- the reaction CH3OH* → CH3* + OH* on Rh(100): RPBE//rev-vdW-DF2 activation barrier from the adsorbed reactant 1.61 eV, energy of the transition state relative to the gas-phase reactant 1.53 eV
- the reaction CH3OH* → CH2OH* + H* on Ru(10-15) precovered with 2.4 Me-amd per nm², 1.69 nm² cell, Me-amd: N,N'-dimethylacetamidinate: RPBE//rev-vdW-DF2 (remark: the reactant is unbound in this method, so this means little) activation barrier from the adsorbed reactant 0.82 eV
- HCHO(ads) → HCO(ads) + H(ads) on Al-terminated NiAl(100): rev-vdW-DF2 (remark: this method missed its lab check) activation barrier from the adsorbed reactant 0.78 eV, energy of the transition state relative to the gas-phase reactant -1.94 eV
- the reaction Cu(hfac)(vtms)* → Cu(hfac)* + vtms* on Al-terminated θ-CuAl2(001) precovered with 1.6 hfac per nm², 1.83 nm² cell, hfac: hexafluoroacetylacetonate, vtms: vinyltrimethylsilane, SiC5H12: optB88-vdW//rev-vdW-DF2 (remark: the same calculation in rev-vdW-DF2 missed its lab check on clean surfaces' barriers; the surface itself rearranges; the layer rearranges into a higher form than its reference, and a lower one may exist; further bonds break past the saddle) activation barrier from the adsorbed reactant 0.89 eV, energy of the transition state relative to the gas-phase reactant -2.10 eV
- surface dissociation step H2O2(ad) → 2 OH(ad) on platinum(111): RPBE//rev-vdW-DF2 activation barrier from the adsorbed reactant 0.31 eV, energy of the transition state relative to the gas-phase reactant 0.35 eV
- the reaction Al(CH3)2Cl2* → Al(CH3)2Cl* + Cl* on Al-terminated D023-ZrAl3(110): r2SCAN+rVV10//rev-vdW-DF2 (remark: the same calculation in rev-vdW-DF2 missed its lab check) activation barrier from the adsorbed reactant 0.54 eV
- the reaction Ru(PF3)4* → Ru(PF3)3* + PF3* on Al/Ru-terminated RuAl(110): optB88-vdW//rev-vdW-DF2 (remark: the same calculation in rev-vdW-DF2 missed its lab check) activation barrier from the adsorbed reactant 0.42 eV
- surface step chd* → cyclo[CH2CHCHCHCHCH]* + H* on the Ir(111) surface carrying 5.8 preadsorbed CO per nm², 1.03 nm² cell, chd: 1,3-cyclohexadiene: r2SCAN+rVV10//rev-vdW-DF2 (remark: the same calculation in rev-vdW-DF2 missed its lab check on clean surfaces' barriers; the layer rearranges into a higher form than its reference, and a lower one may exist) activation barrier from the adsorbed reactant 0.56 eV, energy of the transition state less that on the clean surface, both relative to the gas 0.80 eV
- the reaction Al(CH3)3Cl* → Al(CH3)2Cl* + CH3* on W(110): optB88-vdW//rev-vdW-DF2 (remark: the same calculation in rev-vdW-DF2 missed its lab check; a bond is so stretched that an adsorbate may be little more than its pieces) activation barrier from the adsorbed reactant 0.04 eV
- dissociation of adsorbed Hf(NH)Br3 into adsorbed HfNBr3 and H on the Hf/N-terminated HfN(100) surface: r2SCAN+rVV10//rev-vdW-DF2 (remark: the same calculation in rev-vdW-DF2 missed its lab check) activation barrier from the adsorbed reactant 1.81 eV
- SiH3Cl* → SiH2Cl* + H* over Si-terminated CoSi2(111) in the presence of 6.3 CH2CHCH2 per nm², 1.12 nm² cell: r2SCAN+rVV10//rev-vdW-DF2 (remark: the same calculation in rev-vdW-DF2 missed its lab check on clean surfaces' barriers; the surface itself rearranges; the barrier may be too high, as the path starts above the reactants' lowest state; the layer rearranges into a higher form than its reference, and a lower one may exist; the search may have missed a lower arrangement of the layer; a lower path may have been missed; DFT didn't follow the whole path) activation barrier from the adsorbed reactant 2.07 eV
- H2* → 2 H* on N(CH3)2-precovered Mo(321) (3.6 N(CH3)2/nm²), 1.11 nm² cell: r2SCAN+rVV10//rev-vdW-DF2 (remark: the same calculation in rev-vdW-DF2 missed its lab check on clean surfaces' barriers; an adsorbed state may be short-lived; it may split as it lands) activation barrier from the adsorbed reactant 0.02 eV
- the reaction SiH2N(CH3)2* → N(CH3)2* + SiH2* on Mo/Si-terminated tetragonal MoSi2(110): optB88-vdW//rev-vdW-DF2 (remark: the same calculation in rev-vdW-DF2 missed its lab check) activation barrier from the adsorbed reactant 0.63 eV
- splitting of surface-bound SiCl4 into surface-bound SiCl3 and Cl on the Co/Si-terminated (100) face of CoSi already carrying 3.4 CO adsorbates per square nanometer, 1.17 nm² cell: optB88-vdW//rev-vdW-DF2 (remark: the same calculation in rev-vdW-DF2 missed its lab check on clean surfaces' barriers; DFT didn't follow the whole path) activation barrier from the adsorbed reactant 0.52 eV, energy of the transition state less that on the clean surface, both relative to the gas -0.27 eV
- CH2C(CH2)NH* → CH2C(CH2)N* + H* on Al/Cu-terminated η2-CuAl(001) (axes b < c < a): r2SCAN+rVV10//rev-vdW-DF2 (remark: the same calculation in rev-vdW-DF2 missed its lab check) activation barrier from the adsorbed reactant 1.82 eV
- cyclo[C(CH3)(SiI2)CHCHCHCH](ads) → MeCp(ads) + SiI2(ads) on ScSi(010), Sc/Si-terminated, axes c < a < b: optB88-vdW//rev-vdW-DF2 (remark: the same calculation in rev-vdW-DF2 missed its lab check; a pose with a barely broken bond is lower; the path may rise further; only an estimate, as no saddle converged; a reactant or product has no intact minimum; further bonds break past the saddle) activation barrier from the adsorbed reactant 0.32 eV
- the reaction SiH2Cl2* → SiHCl2* + H* on Si-terminated tetragonal WSi2(112) precovered with 9.6 CO per nm², 1.24 nm² cell: rev-vdW-DF2 (remark: this method missed its lab check on clean surfaces' barriers; the surface itself rearranges; the layer rearranges into a lower form than its reference; the layer has a lower arrangement that the search missed; counts from the reactant's rearranged layer; the top may be too high, as its layer is in a higher form than the reactant's; the search may have missed a lower arrangement of the layer; may include a further rebuilding of the surface; the layer is metastable; only an estimate, as no saddle converged) activation barrier from the adsorbed reactant 1.59 eV
- SiBr2N(CH3)2(ads) → N(CH3)2(ads) + SiBr2(ads) on HfSi(210) (Si termination, cell axes b < c < a): r2SCAN+rVV10//rev-vdW-DF2 (remark: the same calculation in rev-vdW-DF2 missed its lab check; a bond is so stretched that an adsorbate may be little more than its pieces; the barrier may be far too high, as the path may not begin at the reactant's lowest pose) activation barrier from the adsorbed reactant 1.17 eV
- the reaction Si3H8* → SiH3SiH2* + SiH3* on Si-terminated Mo3Si(110) precovered with 8.9 Cl per nm², 1.35 nm² cell: rev-vdW-DF2 (remark: this method missed its lab check on clean surfaces' barriers; the layer rearranges into a higher form than its reference, and a lower one may exist; DFT didn't follow the whole path) activation barrier from the adsorbed reactant 2.20 eV, reverse activation barrier from the separately adsorbed products 0.72 eV, energy of the transition state relative to the gas-phase reactant 1.82 eV
- reaction TiCp2* → Ti(Cp)* + (Cp)* on Si/Ti-terminated Ti5Si3(0001): rev-vdW-DF2 (remark: this method missed its lab check; the program warned about an electronic state) activation barrier from the adsorbed reactant 0.63 eV
- bond scission of adsorbed CH3N(CH)CH2CN(CH)CH3 that gives CH3N(C)CH2CN(CH)CH3* and H* on cobalt (0001): rev-vdW-DF2 (remark: this method missed its lab check; the program warned about an electronic state) activation barrier from the adsorbed reactant 0.09 eV
- the reaction Ta(N(CH3)2)5(NH)* → Ta(HN(CH3)2)(N(CH3)2)4N* on N-terminated ε-TaN(10-11): rev-vdW-DF2 (remark: this method missed its lab check; only an estimate, as no saddle converged) activation barrier from the adsorbed reactant 1.22 eV
- reaction Ti(CH3CH(CH3)O)3* → TiO(CH3CH(CH3)O)2* + CH3CHCH3* on N/Ti-terminated TiN(100): rev-vdW-DF2 (remark: this method missed its lab check) activation barrier from the adsorbed reactant 0.90 eV
- Nb(CH3)3Cl2* → Nb(CH3)3Cl* + Cl* over Si-terminated NbSi2(10-12) in the presence of 3.3 N(CH3)2 per nm², 1.53 nm² cell: r2SCAN+rVV10//rev-vdW-DF2 (remark: the same calculation in rev-vdW-DF2 missed its lab check on clean surfaces' barriers; the layer rearranges into a higher form than its reference, and a lower one may exist; the surface itself rearranges; the search may have missed a lower arrangement of the layer) activation barrier from the adsorbed reactant 0.30 eV
- TaI5* → TaI4* + I* over Si-terminated TaSi2(10-12) in the presence of 3.9 N(CH3)2 per nm², 1.53 nm² cell: optB88-vdW//rev-vdW-DF2 (remark: the same calculation in rev-vdW-DF2 missed its lab check on clean surfaces' barriers; an adsorbed state may be short-lived; it may split as it lands; the surface itself rearranges) activation barrier from the adsorbed reactant 0.50 eV
- reaction Ni(iPr-amd)2* → Ni(iPr-amd)* + iPr-amd* on Ni/Si-terminated NiSi(111) precovered with 0.6 iPr-amd per nm², 1.54 nm² cell, iPr-amd: N,N'-diisopropylacetamidinate: optB88-vdW//rev-vdW-DF2 (remark: the same calculation in rev-vdW-DF2 missed its lab check on clean surfaces' barriers; the surface itself rearranges; the layer rearranges into a higher form than its reference, and a lower one may exist; DFT didn't follow the whole path) activation barrier from the adsorbed reactant 1.09 eV, energy of the transition state relative to the gas-phase reactant -1.75 eV
- the reaction SiF3N(CH3)2* → SiF2N(CH3)2* + F* on Si-terminated Mo5Si3(110): rev-vdW-DF2 (remark: this method missed its lab check) activation barrier from the adsorbed reactant 0.71 eV, energy of the transition state relative to the gas-phase reactant 0.25 eV
- the reaction Ti(N(CH3)2)Cl2* → TiCl2* + N(CH3)2* on Si-terminated C49-TiSi2(021) (axes a < c < b): r2SCAN+rVV10//rev-vdW-DF2 (remark: the same calculation in rev-vdW-DF2 missed its lab check) activation barrier from the adsorbed reactant 0.23 eV
- the reaction CH2NH* → CH2* + NH* on Al-terminated Ni2Al3(10-11): r2SCAN+rVV10//rev-vdW-DF2 (remark: the same calculation in rev-vdW-DF2 missed its lab check) activation barrier from the adsorbed reactant 1.45 eV, energy of the transition state relative to the gas-phase reactant -1.35 eV
- reaction TiCpCl3* → TiCl3* + (Cp)* on Al-terminated Al3Ti(110) precovered with 2.9 CH3CH(CH2)CH3 per nm², 1.4 nm² cell: RPBE//rev-vdW-DF2 (remark: the program warned about an electronic state; the barrier may be too high, as the path starts above the reactants' lowest state; the layer rearranges into a higher form than its reference, and a lower one may exist; the search may have missed a lower arrangement of the layer; the reactant is unbound in this method, so this means little) activation barrier from the adsorbed reactant 2.49 eV